{"formula": "monoclinic Tl₂GeBr₃Cl₂I", "sg": "Cm", "xc": "PET-OMat-S (machine-learned potential)", "lowest optical phonon at the zone centre (negative if imaginary) [cm⁻¹]": 19.06}